First-principles data

According to optB88-vdW//rev-vdW-DF2, the reaction 2 Ru(C6H6)(chd)(g) + 9 SiH2Cl2(g) → Ru2Si3(s) + 4 C6H6(g) + 6 SiHCl3(g) + 8 H2(g) (chd: 1,3-cyclohexadiene) (remark: this method missed its lab check, putting depositions too far uphill) has an electronic reaction energy of -5.63 eV, a reaction free energy with each gas at 1 bar (200 °C) of -9.90 eV, a reaction free energy with each gas at 1 bar (300 °C) of -10.65 eV and a reaction free energy with each gas at 1 bar (400 °C) of -11.41 eV. According to r2SCAN meta-GGA, an amorphous La2O3 layer deposited on amorphous SiO2 (interface-1) (remark: one small model of the interface; the same calculation in HSE06 missed its lab check) has a valence band offset (VBM of amorphous La2O3 less that of amorphous SiO2) of 1.84 eV and a conduction band offset (CBM of amorphous SiO2 less that of amorphous La2O3) of 0.79 eV.